{"compound": "β-Si3N4(0001) with NH2 and NH coverages of 6.0 and 6.0 nm⁻²", "system": "band of the rock of CH3 bonded to C (the higher in wavenumber of 2 such; 2 modes per cell) at the reacting site after the step N-H* + Hf(MeCp)2Me(OMe) → N-Hf(MeCp)2(OMe)* + CH4, 1.5 nm² cell", "method": "DFT-PBEsol", "remark": "such values missed their lab check in r2SCAN+rVV10; the product may have lower forms", "intensity-weighted band center in the harmonic approximation [1/cm]": 995}
{"compound": "one Ti atom on free-standing monolayer 1H-MoS2 with O in place of both S atoms of one column", "method": "rev-vdW-DF2 on r2SCAN+rVV10 geometries", "remark": "the same calculation in r2SCAN+rVV10 missed its lab check", "E_TS − E_free atom for penetration through the sheet [eV]": -1.53, "transition-state energy for passing through the sheet, relative to an adatom on the pristine sheet [eV]": 1.19}
{"compound": "amorphous InGaZnO4", "system": "Ga atom (bonded to 5 O; 2.36 Å from the defect) at interstitial H (charge +1; as a hydroxyl; nearest metals Ga at 2.4 Å, Zn at 2.4 Å, Zn at 2.5 Å, Zn at 2.8 Å and Ga at 2.9 Å)", "method": "HSE06 on r2SCAN geometries", "remark": "such values missed their lab check; a learned potential made the glass", "C_Q (e²qQ/h) of ⁷¹Ga [MHz]": 10.7}
{"compound": "Si0.5Ge0.5(100)-(2×1):H surface (one H per dimer atom)", "system": "reaction Si-H* + TiCl4 → Si-TiCl3* + HCl (ligand exchange on a hydrogen-ended surface), 1.22 nm² cell", "method": "transition-state theory on rev-vdW-DF2//r2SCAN+rVV10", "remark": "not checked against measurements; one random arrangement of the alloy", "log10(k/s⁻¹) from the adsorbed state at 300 °C": 0.5, "log10(k/s⁻¹) from the adsorbed state at 400 °C": 2.3}
{"compound": "clean (111) surface of copper", "system": "reaction Ru(EtCp)2 → C14H17Ru* + H* (by C-H scission; Ru(EtCp)2 = bis(ethylcyclopentadienyl)ruthenium) at a full inhibitor layer of pyrrole (bound by pyrrole → C4H4N* + ½ H2; 4.0 per nm²), less one molecule per cell,, 1.48 nm² cell, gas at 10 Pa", "method": "transition-state theory on rev-vdW-DF2//r2SCAN+rVV10", "remark": "not checked against measurements; with estimated vibrations", "Arrhenius activation energy referenced to the adsorbed state at 250 °C [eV]": 1.56, "log k (base 10, k in s⁻¹) for the surface reaction from the adsorbed state at 250 °C": -1.1, "log10 of the backward rate constant (s⁻¹) at 250 °C": 10.5, "lg of the reactive collision probability at the surface at 250 °C": -11.2}
{"compound": "gas-phase dissociative electron attachment e⁻ + Rh(OMe)2 → Rh(OMe) + OCH3⁻", "method": "CCSD(T)//ωB97X-D3(BJ)", "remark": "not checked against measurements", "E_th (thermochemical, 0 K) [eV]": 1.76}
{"compound": "amorphous Al2O3 with 7.2 OH per nm²", "system": "SiH3Cl adsorbed, 1.11 nm² cell, gas at 10 Pa", "method": "transition-state theory on rev-vdW-DF2//r2SCAN+rVV10", "remark": "not checked against measurements; includes a surface proton's move; one patch of a glass that a learned potential made; the slab has a lower form", "log₁₀ of the equilibrium fractional surface coverage of the undissociated molecule at 250 °C, reactions excluded": -5.2}
{"compound": "α-cristobalite SiO2(101) surface with 4.9 single silanol groups per nm²", "system": "C atom (in C2H5Cl3Mo; bonded to 2 H, C and Mo) of the adsorbed product of the step O-MoCl4* + BEt3 → O-MoEtCl3* + BEt2Cl (earlier: MoCl5 binds at O-H and loses Cl as HCl), coverage 0.61 per nm²", "method": "HSE06 ΔSCF on r2SCAN+rVV10 geometries", "remark": "not checked against measurements; the product may have lower forms", "core-level C 1s binding-energy shift (relative to C bonded to 3 H and C in gaseous BEt3) [eV]": -0.28}
{"compound": "bond scission of adsorbed CH3 that gives CH2* and H* on ruthenium (10-11)", "method": "harmonic transition-state theory on rev-vdW-DF2", "remark": "this method missed its lab check on barriers", "log10 k_f(200 °C) in s⁻¹": 9.5, "log10 k_f(300 °C) in s⁻¹": 10.1, "log10 k_f(400 °C) in s⁻¹": 10.5, "log10 of the site-normalized backward rate constant in s⁻¹ at unit coverages, 300 °C": 6.9}
{"compound": "F/AlN(0001) at θ = 0.75 F per surface Al", "system": "surface Al atom (bonded to F and 3 N; 1.7 Å below the adsorbate-free surface's top heavy atom; one of 2 alike) beside intact adsorbed HfCl4, coverage 1.00 per nm²", "method": "r2SCAN ΔSCF on r2SCAN+rVV10 geometries", "remark": "its lab check passed, but had no case like this; the slab has an unscreened polarization field; the slab's own field lowers the top's lines by roughly 0.55 eV against the substrate's; a bond of the surface opens", "aluminum 2p3/2 core-electron binding energy shift (ΔCEBE) from the same level in the substrate [eV]": -0.31, "initial-state contribution to the substrate-referenced aluminum 2p3/2 binding-energy shift [eV]": -0.70}
{"compound": "Ti(CH3)Cl3 adsorbed on Si-terminated C49-TiSi2(021) (axes a < c < b)", "method": "rev-vdW-DF2", "ΔZPE of adsorption [eV]": 0.02, "adsorbate net charge from Bader charge analysis [e]": -0.11, "adsorption-induced work function shift Δφ for a surface area of 1.36 nm² per adsorbate [eV]": -0.21, "highest harmonic vibrational frequency of the adsorbate [1/cm]": 3027}
{"compound": "gas-phase reaction Si(NHiPr)(OMe)3 → Si(OMe)3 + NHiPr", "method": "r2SCAN-D4//PBE0-D3(BJ)", "remark": "not checked against measurements", "ΔH_diss(298 K) of the bond [kJ mol⁻¹]": 424.7}
{"compound": "monoclinic ZrO2", "system": "Zr interstitial, charge +3, spin 1/2, about C1 symmetry, nucleus: O with 4 Zr at 2.05 to 2.25 Å, 2.05 Å from the atom with the most spin", "method": "DD-PBE0 on HSE06 geometries", "¹⁷O isotropic hyperfine coupling constant [MHz]": -0.52, "axial component of the ¹⁷O hyperfine tensor, (A∥ − A_iso)/2 [MHz]": -3.78, "electric quadrupole interaction constant eQV_zz/h of O-17 [MHz]": -1.55, "∫(ρ↑ − ρ↓) dV over the atom's Voronoi cell [electrons]": 0.029}
{"compound": "O on N's site in a stack of amorphous Al2O3 between TiN(001) electrodes", "system": "4.2 Å inside the electrode from interface 1, at a site bonded to 6 Ti, 8.6×10¹³ per cm²", "method": "DFT-HSE06", "remark": "one site in one model; only its sign was checked against measurements", "change in electron barrier height, ΔΦ_B,n (positive = higher EWF) [eV]": 0.04}
{"compound": "Σ49 (9-14)[11-2] symmetric tilt grain boundary in bcc Ta", "method": "RPBE", "remark": "the same calculation in r2SCAN missed its lab check; may depend on the cell's size", "interfacial energy of the grain boundary [J m-2]": 1.266}
{"compound": "monoclinic HfO2", "system": "F-H pair (F_O–H_i), charge -1, spin 1/2, on the O site with 3 Hf at a mean 2.08 Å, about C1 symmetry, nucleus: Hf with 7 O at 2.07 to 2.30 Å, 3.25 Å from the atom with the most spin", "method": "DFT-HSE06", "remark": "hardly checked against measurements for such a metal; this charge is never the stable one; the orbital term is left out, and may be large; the isotropic part lacks core polarization", "¹⁷⁷Hf isotropic hyperfine parameter a_iso [MHz]": -13.7, "¹⁷⁷Hf dipolar HFC A_dip (A∥ = A_iso + 2A_dip) [MHz]": 5.74}
{"compound": "NiSi(010) (clean surface, Pnma indexing, b = shortest axis)", "system": "Si atom (bonded to 3 H and Cl, and to Si of the surface) of intact adsorbed SiH3Cl, coverage 0.89 per nm²", "method": "r2SCAN ΔSCF on r2SCAN+rVV10 geometries", "remark": "not checked against measurements; the thin slab distorts; the surface is metastable, as it has a lower form; partly dissociated, with a bond stretched by over 18%; at best metastable, as a reacted form is lower", "chemical shift of the silicon 2p3/2 binding energy relative to silicon bound to 3 H and Cl in SiH3Cl vapour, after adding the work function that the surface has before adsorption [eV]": -3.17, "initial-state part of the Si 2p3/2 shift (relative to Si bonded to 3 H and Cl in gaseous SiH3Cl, after adding the adsorbate-free surface's work function) [eV]": 0.50, "final-state (screening) part of the Si 2p3/2 shift (relative to Si bonded to 3 H and Cl in gaseous SiH3Cl, after adding the adsorbate-free surface's work function) [eV]": -3.67}
{"compound": "gas-phase reaction SnCl3(NEtMe) → SnHCl3 + MeN=CHMe", "method": "ωB97M(2)//PBE0-D3(BJ)", "remark": "not checked against measurements", "Δ‡H at 298 K (one step) [kJ mol⁻¹]": 224.5}
{"compound": "clean TiN(100)", "system": "tricarbonyl(2,3-dimethylbutadiene)ruthenium adsorbed on a full inhibitor layer of butylphosphonic acid (bound by BuPO3H2 → PC4H10O3* + ½ H2; 5.6 per nm²), less one molecule per cell,, 1.78 nm² cell", "method": "r2SCAN+rVV10", "remark": "its electronic state is in doubt", "closest-contact distance r_min from adsorbate H to inhibitor H [angstrom]": 2.17, "height of the precursor's Ru relative to the undisturbed layer's topmost non-H atom [angstrom]": 1.8, "net Bader charge of the adsorbed molecule [e]": -0.01}
{"compound": "zinc blende GaN co-doped with 4.17% Zn and 2.08% Nb on the cation sites", "system": "stress-free, one quasi-random Ga45Zn2NbN48 cell", "method": "r2SCAN+rVV10", "remark": "not checked against measurements", "energy relative to the wurtzite phase [meV per formula unit]": 23.2}
{"compound": "MgIn", "space_group": "P4/mmm", "system": "r2SCAN structure", "method": "LAK + Boltzmann transport with a constant mean free path", "remark": "the same calculation in r2SCAN missed its lab check; the mean Hall coefficient's sign depends on the scattering that is assumed", "low-field ordinary Hall constant at 295 K for a field applied along the a direction (positive if hole-like) [×10⁻¹⁰ m³/C]": -0.287, "R_H (ordinary, B → 0, B ∥ c, T = 295 K, negative if electron-like) [×10⁻¹⁰ m³/C]": -0.081, "directional mean of the ordinary Hall coefficient for ω_cτ ≪ 1 at 295 K (R_H < 0 for electrons) [×10⁻¹⁰ m³/C]": -0.218}
{"compound": "diamond cubic Si", "space_group": "Fd-3m", "system": "Sn-N pair (Sn_Si–N_i), in its lowest form at each charge", "method": "DFT-HSE06", "relaxation volume for q = +1, E_F at the VBM [Å3]": 17.1, "V_rel (q = +1, E_F = CBM) [Å3]": 14.3, "lower bound over defect orientations of the formation energy change per unit tensile biaxial strain in the (001) plane, charge +1, Fermi level at VBM [meV/%]": -217, "largest (most positive) strain derivative of the formation energy among defect orientations, (001) biaxial tension, charge state +1, Fermi level at the valence band maximum [meV/%]": 38, "lowest slope of formation energy vs. tensile strain among defect orientations, uniaxial stress along [110], charge +1, Fermi level at the valence band maximum [meV/%]": -132, "max ∂E_form/∂ε for [110] uniaxial stress, tension positive, maximum taken over orientations, charge state q = +1, ε_F = VBM [meV/%]": 99}
{"compound": "reaction C2* → 2 C* on Si-terminated MnP-type RhSi(011) (axes b < a < c)", "method": "rev-vdW-DF2", "remark": "not checked against measurements", "surface reaction energy ΔE, each adsorbate in its own cell [eV]": 1.30}
{"compound": "a-In–Ga–Zn–O with cation ratio In:Ga:Zn = 3:1:1", "system": "O atom (neighbours Ga at 1.83 Å (which has 4 O), Ga at 1.89 Å (5 O), Zn at 1.97 Å (5 O)), defect-free, quenched sample 4, 1 eV broadening, energy scale calibrated to ZnO's measured peak", "method": "r2SCAN with a full core hole", "remark": "such values missed their lab check; a learned potential made the glass", "oxygen K-edge photoabsorption onset (defined by σ reaching 0.25 Mb) [eV]": 532.84, "center of gravity of the O K-edge absorption from 528 to 548 eV [eV]": 538.66, "O K-edge XAS peak position (1st of 2 peaks) [eV]": 535.9, "O K-edge XAS peak position (peak 2 of 2) [eV]": 537.6}
{"compound": "Aurivillius-phase SrBi2Ta2O9", "space_group": "Cmc21", "system": "Sn on Bi's site", "method": "DD-RSH-CAM", "remark": "this method missed its lab check", "(-/+) defect level above the top of the valence band [eV]": 3.01, "(-/+) defect level below the bottom of the conduction band [eV]": 1.46}
{"compound": "Mn substituting for Mo at the (112)[1-10] symmetric tilt grain boundary in C11b MoSi2", "system": "4.89 solute atoms per nm²", "method": "PBEsol + Landauer transport", "remark": "the same calculation in r2SCAN missed its lab check on pure metals' clean boundaries; the functionals differ widely on the added resistance; what a magnetic solute adds depends strongly on the functional; the functionals differ on the solute's moment; may not be converged; sensitive to the cell, as the crystal has few channels; its magnetic state is unsure", "spin-resolved specific resistance (spin up) [fΩ m²]": 57.4, "AR_↓ [fΩ m²]": 50.6}
{"compound": "TaNiGe", "space_group": "Pnma", "system": "r2SCAN structure, axes b < a < c", "method": "PBEsol + Boltzmann transport with a constant mean free path", "remark": "the same calculation in r2SCAN missed its lab check; a component's sign depends on the scattering that is assumed", "low-field ordinary Hall constant at 295 K for a field applied along the a direction (positive if hole-like) [×10⁻¹⁰ m³/C]": 3.65, "weak-field ordinary Hall coefficient at 295 K with the magnetic field along the b axis [×10⁻¹⁰ m³/C]": 3.12, "R_H (ordinary, B → 0, B ∥ c, T = 295 K, negative if electron-like) [×10⁻¹⁰ m³/C]": 0.356, "directional mean of the ordinary Hall coefficient for ω_cτ ≪ 1 at 295 K (R_H < 0 for electrons) [×10⁻¹⁰ m³/C]": 2.38}
{"compound": "(111)-oriented Al3Sc with Al(N(CH3)2)2I adsorbed on its Al/Sc-terminated surface", "method": "rev-vdW-DF2", "remark": "some starts fell apart, so it may be short-lived", "ΔZPE of adsorption [eV]": 0.04, "adsorbate net charge from Bader charge analysis [e]": -0.77, "adsorption-induced work function shift Δφ for a surface area of 1.16 nm² per adsorbate [eV]": -0.23, "highest harmonic vibrational frequency of the adsorbate [1/cm]": 3034}
{"compound": "gas-phase reaction Al(C2H5)Cl2 → Al(C2H5)Cl + Cl", "method": "a collision-limit estimate on CCSD(T)//PBE0-D3(BJ) with Lindemann falloff", "remark": "not checked against measurements", "decadic logarithm of the maximum rate coefficient in s⁻¹ at 300 °C in 100 Pa of N2": -27.8}
{"compound": "In-Zn-O in the amorphous phase (In:Zn at. ratio 1:3)", "system": "O atom (of a hydroxyl; neighbours Zn at 2.05 Å (which has 4 O), In at 2.21 Å (6 O), Zn at 2.25 Å (5 O); H at 0.989 Å; 0.99 Å from the defect) at interstitial H (charge -1; as a hydroxyl; nearest metals Zn at 2.0 Å, Zn at 2.2 Å, Zn at 2.6 Å, In at 2.6 Å and Zn at 2.7 Å)", "method": "DFT-r2SCAN", "remark": "not checked against measurements; a learned potential made the glass; it may ionize in a larger cell; metals trap two of the electrons, and in HSE06 such forms are almost never as stable as charge +1; without the cell's charged background, about 0.2 eV higher per unit of positive charge; with the core hole its sign may differ", "O 1s XPS binding energy shift (initial-state approximation) referenced to the mean of all O sites in the defect-free film [eV]": 0.45, "defect-induced initial-state shift in the O 1s binding energy of the same atom [eV]": 0.46}
{"compound": "Y-substituted wurtzite AlN (8.33% cation-site substitution)", "system": "(0001) film at +1% biaxial strain, one quasi-random Al44Y4N48 cell, single domain", "method": "DFT (LDA)", "remark": "the same calculation in r2SCAN+rVV10 missed its lab check", "piezoelectric modulus d33,f of a laterally clamped film along the surface normal [pm/V]": 7.15}
{"compound": "W(110) with a terrace Br coverage of 0.9 nm⁻²", "system": "etch step *WBr2 + *Br → WBr3(g) (the W is an adatom, and takes Br from the terrace), 1.13 nm² cell", "method": "transition-state theory on r2SCAN+rVV10", "remark": "not checked against measurements; the products lie above the transition state", "log10 of the first-order rate constant k (s⁻¹) for crossing the barrier at 25 °C": -11.7, "log10 of the first-order rate constant k (s⁻¹) for crossing the barrier at 250 °C": -1.2, "log10 of the first-order rate constant k (s⁻¹) for crossing the barrier at 600 °C": 4.3}